a-SiO<sub>2</sub> (4.1 OH/nm²), trihydrido(trimethylamine)aluminium adsorbed, surface cell area 1.45 nm² by r²SCAN+rVV10 (remark: one patch of a glass that a learned potential made; the slab has a lower form) -> change in the cell's dipole moment on adsorption (positive if its positive end points outward) -0.08 e Å, zero-point correction to the adsorption energy 0.07 eV, harmonic entropy of adsorption (250 °C, 1 bar) -165 J/(mol K)
bare Cu(111) surface, tricarbonyl(trimethylenemethane)ruthenium adsorbed, surface cell area 0.88 nm² by r²SCAN+rVV10 (remark: a lower, reacted state exists) -> change in the cell's dipole moment on adsorption (positive if its positive end points outward) 0.49 e Å, change in work function on adsorption -1.00 eV, zero-point correction to the adsorption energy -0.02 eV, harmonic entropy of adsorption (250 °C, 1 bar) -200 J/(mol K)
clean (100) surface of TiN, H2 adsorbed on a full inhibitor layer of 1,2,4-triazole (bound by triazole → C2H2N3* + ½ H2; 5.6 per nm²), surface cell area 1.78 nm² by r²SCAN+rVV10 -> change in the cell's dipole moment on adsorption (positive if its positive end points outward) 0.01 e Å, change in work function on adsorption -0.01 eV, zero-point correction to the adsorption energy 0.06 eV, harmonic entropy of adsorption (250 °C, 1 bar) -72 J/(mol K)
bare Ru(0001) surface, H2 adsorbed on a full inhibitor layer of N,N-dimethylaniline (bound by PhNMe2 → C8H10N* + ½ H2; 1.9 per nm²), surface cell area 1.57 nm² by r²SCAN+rVV10 -> change in the cell's dipole moment on adsorption (positive if its positive end points outward) -0.01 e Å, change in work function on adsorption 0.02 eV, zero-point correction to the adsorption energy 0.08 eV, harmonic entropy of adsorption (250 °C, 1 bar) -97 J/(mol K)